Computed values

crystal; space group; system; theory; result
GaGeO3; No. 162; V_O defect; r2SCAN with HSE06 band edges; "transition level above valence band (+2/+1) 1.40 eV; transition level below conduction band (+2/+1) 2.53 eV; transition level above valence band (+1/0) 1.64 eV; transition level below conduction band (+1/0) 2.29 eV"
GaSCl; Pmn21; -; r2SCAN+rVV10; "layer spacing in the crystal 7.37 Å; shortest contact between layers 3.65 Å"